Computed values

Within r²SCAN, Sc2Mg4Cu5Zn3 in R-3m, #166 is found to have a ΔHf of -0.13 eV per atom.